Computed values

The F-Mg pair (F(C)–Mg(Si)) in 4H-silicon carbide (4H polytype, charge 0, spin 1/2, on the hexagonal site of C and the quasi-cubic site of Si, about C1 symmetry, nucleus: Si with 4 C at 1.87 to 1.90 Å, 3.11 Å from the atom with the most spin) was studied in DD-PBE0 on HSE06 geometries (remark: this charge is never the stable one; the isotropic part lacks core polarization), where its Fermi-contact hyperfine coupling a for silicon-29 equals -19.2 MHz and its axial component b of the ²⁹Si hyperfine tensor (A∥ = a + 2b) equals -1.07 MHz.
Within HSE06, Y on Zr's site next to Y on Zr's site in ZrSiO4 (I41/amd) (charge -1, spin 1/2, about Cs symmetry, nucleus: Si with 4 O at 1.58 to 1.68 Å, 1.68 Å from the atom with the most spin) (remark: the isotropic part lacks core polarization) is found to have a Fermi-contact hyperfine coupling a for silicon-29 of 29.2 MHz and an axial component b of the ²⁹Si hyperfine tensor (A∥ = a + 2b) of -1.09 MHz.
Within DD-PBE0 on HSE06 geometries, a Sc-on-Hf substitution in zircon-type hafnium silicate (charge 0, spin 1/2, about C1 symmetry, nucleus: Si with 4 O at 1.59 to 1.67 Å, 1.67 Å from the atom with the most spin) (remark: a lower, rearranged state exists; the isotropic part lacks core polarization) is found to have a Fermi-contact hyperfine coupling a for silicon-29 of 25.1 MHz and an axial component b of the ²⁹Si hyperfine tensor (A∥ = a + 2b) of -0.76 MHz.
Within HSE06, a Fe-on-Si substitution in zinc-blende Si0.5Ge0.5 (an ordered alloy, charge 0, spin 2, about C3v symmetry, nucleus: Si with 4 Ge at 2.40 to 2.42 Å, 3.92 Å from the atom with the most spin, mean of 3 alike) (remark: the isotropic part lacks core polarization) is found to have a Fermi-contact hyperfine coupling a for silicon-29 of -4.64 MHz and an axial component b of the ²⁹Si hyperfine tensor (A∥ = a + 2b) of -0.66 MHz.
The Ga-Na pair (Ga(Si)–Na(i)) in quartz (silica) (P3_221, trigonal) (charge +1, spin 1/2, about C1 symmetry, nucleus: Si with 4 O at 1.59 to 1.70 Å, 1.7 Å from the atom with the most spin) was studied in PBEsol on HSE06 geometries (remark: HSE06, which gave the structure, may spread the hole too far; the isotropic part lacks core polarization), where its Fermi-contact hyperfine coupling a for silicon-29 equals 24.4 MHz and its axial component b of the ²⁹Si hyperfine tensor (A∥ = a + 2b) equals -0.45 MHz.
Within r2SCAN on HSE06 geometries, the Cd-Si pair (Cd(Ga)–Si(Ga)) in wurtzite gallium nitride (P6_3mc, hexagonal) (charge +1, spin 1/2, about C1 symmetry, nucleus: Si with 4 N at 1.74 to 1.80 Å, part of the defect, 3.92 Å from the atom with the most spin) (remark: the isotropic part lacks core polarization) is found to have a Fermi-contact hyperfine coupling a for silicon-29 of 1.45 MHz and an axial component b of the ²⁹Si hyperfine tensor (A∥ = a + 2b) of -0.13 MHz.
Within HSE06, the Bi–vacancy pair (E center) (Bi(Si)–V(Si)) in silicon-I (charge 0, spin 1/2, about Cs symmetry, nucleus: Si with 4 Si at 2.36 Å, 3.84 Å from the atom with the most spin, mean of 2 alike) (remark: the ground state is unsure; may be spin-contaminated; the isotropic part lacks core polarization) is found to have a Fermi-contact hyperfine coupling a for silicon-29 of -24.7 MHz and an axial component b of the ²⁹Si hyperfine tensor (A∥ = a + 2b) of -4.35 MHz.
Within DD-PBE0 on HSE06 geometries, the Si-vacancy pair (Si(In)–V(P)) in zinc-blende indium phosphide (charge +1, spin 1/2, about Cs symmetry, nucleus: Si with 3 P at 2.28 Å, part of the defect and with the most spin) (remark: the isotropic part lacks core polarization) is found to have a Fermi-contact hyperfine coupling a for silicon-29 of -463 MHz and an axial component b of the ²⁹Si hyperfine tensor (A∥ = a + 2b) of -49.2 MHz.
Ca on Al's site next to Si on Al's site in α-Al2O3 (R-3c) (charge -1, spin 1/2, about C1 symmetry, nucleus: Si with 3 O at 1.67 to 1.75 Å, part of the defect and with the most spin) was studied in DD-PBE0 on HSE06 geometries (remark: this charge is never the stable one; the isotropic part lacks core polarization), where its Fermi-contact hyperfine coupling a for silicon-29 equals -2530 MHz and its axial component b of the ²⁹Si hyperfine tensor (A∥ = a + 2b) equals -49.6 MHz.
Within r2SCAN on HSE06 geometries, the Si-vacancy pair (Si(Ga)–V(Ga)) in zinc-blende gallium arsenide (charge -1, spin 1/2, about C1 symmetry, nucleus: Si with 4 As at 2.35 to 2.41 Å, part of the defect, 4.67 Å from the atom with the most spin) (remark: the isotropic part lacks core polarization) is found to have a Fermi-contact hyperfine coupling a for silicon-29 of 2.32 MHz and an axial component b of the ²⁹Si hyperfine tensor (A∥ = a + 2b) of 0.13 MHz.
A Se-on-N substitution in β-silicon nitride (P6_3/m, hexagonal) (charge -2, spin 1/2, on the N site with 3 Si at a mean 1.74 Å, about C1 symmetry, nucleus: Si with 4 N at 1.71 to 1.74 Å, 3.02 Å from the atom with the most spin) was studied in HSE06 (remark: this charge is never the stable one; the isotropic part lacks core polarization), where its Fermi-contact hyperfine coupling a for silicon-29 equals -60.3 MHz and its axial component b of the ²⁹Si hyperfine tensor (A∥ = a + 2b) equals -3.14 MHz.
Within HSE06, the C-N pair (C(N)–N(O)) in disilicon dinitride oxide (Cmc2_1, orthorhombic) (charge +1, spin 1/2, about C1 symmetry, nucleus: Si with 1 O at 1.64 Å, 2 N at 1.70 to 1.71 Å and 1 C at 2.02 Å, 3.15 Å from the atom with the most spin) (remark: the isotropic part lacks core polarization) is found to have a Fermi-contact hyperfine coupling a for silicon-29 of -70.8 MHz and an axial component b of the ²⁹Si hyperfine tensor (A∥ = a + 2b) of -10.1 MHz.
Within HSE06, the F-Si pair (F(O)–Si(Hf)) in hafnium oxide (Pca2_1, orthorhombic) (charge 0, spin 1/2, on the O site with 3 Hf at a mean 2.10 Å, about C1 symmetry, nucleus: Si with 3 O at 1.69 to 1.72 Å, part of the defect and with the most spin) (remark: this charge is never the stable one; the electron may be partly the host's own; the isotropic part lacks core polarization) is found to have a Fermi-contact hyperfine coupling a for silicon-29 of -1702 MHz and an axial component b of the ²⁹Si hyperfine tensor (A∥ = a + 2b) of -58.0 MHz.